Calculated properties

When SiFI₃ on the Mo/Si-terminated (110) surface of tetragonal MoSi₂ is calculated with rev-vdW-DF2, the shortest Si(adsorbate)–Si(surface) bond length is 2.55 Å, the shortest interfacial I–Mo bond, adsorbate I to surface Mo is 2.84 Å, the d_F–Si of the adsorbed species is 1.63 Å and the d_Si–I of the adsorbed species is 2.71 Å.
We ran rev-vdW-DF2 on SiClI adsorbed on C49 TiSi₂(021) with Si termination (a < c < b setting) and found that its shortest Si(adsorbate)–Si(surface) bond length is 2.39 Å, its d_Cl–Si of the adsorbed species is 2.10 Å and its d_Si–I of the adsorbed species is 2.52 Å.